Calculated properties

- PtAl2 (space group No. 225), Ag in solid solution, Δμi ≤ 0 and vacancy E_f ≥ 0 as the only bounds on the rich limits, no limits from other compounds: RPBE on r2SCAN geometries (remark: the same calculation in r2SCAN missed its lab check) equilibrium activation energy for diffusion by the Al vacancy mechanism, relative to its most stable site (Pt-rich limit) 1.64 eV, equilibrium Ea for Al-vacancy-assisted diffusion from the ground-state site, Al-rich 4.54 eV
- OsAl (space group Pm-3m), dissolved Ti, rich limits set by the pure elements or spontaneous vacancies, ignoring other compounds: r²SCAN (remark: this method missed its lab check) equilibrium activation energy for diffusion by the Al vacancy mechanism, relative to its most stable site (Os-rich limit) 6.80 eV, equilibrium Ea for Al-vacancy-assisted diffusion from the ground-state site, Al-rich 7.85 eV
- TiAl3 (space group No. 139), Cd in solid solution, Δμi ≤ 0 and vacancy E_f ≥ 0 as the only bounds on the rich limits, no limits from other compounds: PBEsol on r2SCAN geometries (remark: the same calculation in r2SCAN missed its lab check; this route is in doubt) equilibrium activation energy for diffusion by the Al vacancy mechanism, relative to its most stable site (Ti-rich limit) 2.68 eV, equilibrium Ea for Al-vacancy-assisted diffusion from the ground-state site, Al-rich 3.22 eV
- NbAl3 (space group I4/mmm), dissolved Rh, rich limits set by the pure elements or spontaneous vacancies, ignoring other compounds: RPBE on r2SCAN geometries (remark: the same calculation in r2SCAN missed its lab check) equilibrium activation energy for diffusion by the Al vacancy mechanism, relative to its most stable site (Nb-rich limit) 3.39 eV, equilibrium Ea for Al-vacancy-assisted diffusion from the ground-state site, Al-rich 5.49 eV
- RhAl (space group No. 221), Mg in solid solution, Δμi ≤ 0 and vacancy E_f ≥ 0 as the only bounds on the rich limits, no limits from other compounds: optB86b-vdW on r2SCAN geometries (remark: the same calculation in r2SCAN missed its lab check) equilibrium activation energy for diffusion by the Al vacancy mechanism, relative to its most stable site (Rh-rich limit) 2.11 eV, equilibrium Ea for Al-vacancy-assisted diffusion from the ground-state site, Al-rich 3.84 eV
- Ru2Al3 (space group I4/mmm), dissolved Ca, rich limits set by the pure elements or spontaneous vacancies, ignoring other compounds: optB86b-vdW on r2SCAN geometries (remark: the same calculation in r2SCAN missed its lab check; this route is in doubt) equilibrium activation energy for diffusion by the Al vacancy mechanism, relative to its most stable site (Ru-rich limit) 2.85 eV, equilibrium Ea for Al-vacancy-assisted diffusion from the ground-state site, Al-rich 4.99 eV
- Al3Sc (space group No. 221), Be in solid solution, Δμi ≤ 0 and vacancy E_f ≥ 0 as the only bounds on the rich limits, no limits from other compounds: RPBE on r2SCAN geometries (remark: the same calculation in r2SCAN missed its lab check) equilibrium Ea for Al-vacancy-assisted diffusion from the ground-state site, Al-rich 2.36 eV, equilibrium activation energy for diffusion by the Al vacancy mechanism, relative to its most stable site (Sc-rich limit) 1.78 eV
- ScAl (space group No. 221), Sn in solid solution, Δμi ≤ 0 and vacancy E_f ≥ 0 as the only bounds on the rich limits, no limits from other compounds: r²SCAN (remark: this method missed its lab check; this route is in doubt) equilibrium activation energy for diffusion by the Al vacancy mechanism, relative to its most stable site (Sc-rich limit) 2.95 eV, equilibrium Ea for Al-vacancy-assisted diffusion from the ground-state site, Al-rich 3.93 eV